| formula | symmetry | method | energy relative to the composition-weighted average of InGa₃P₄ and InAl₃P₄ in their Pmm2 forms [meV/atom] |
|---|---|---|---|
| InAlGa₂P₄ | Pmm2, No. 25 | GFN1-xTB (tight binding) | -33.16 |